added aluminum atom in amorphous SiOₓ at x = 1.75, charge +2, Fermi level at mid-gap, mean over cells' lowest sites by DD-PBE0 on r2SCAN geometries (remark: not checked against measurements; the glass is a bond-switching model) -> solution energy referenced to the isolated Al atom 0.46 eV